Computed values

| compound | system | functional | remark | E_t − E_v (+1/-1), a-ZrO2 [eV] |
|---|---|---|---|---|
| V_O + H near the interface of a-ZrO2 on a-Al2O3 | 5.2 Å into the amorphous Al2O3 from interface 1 | HISS | one site in one model; includes a wider rearrangement of the stack; its depth differs with its charge; the same calculation in HSE06 missed its lab check | 5.00 |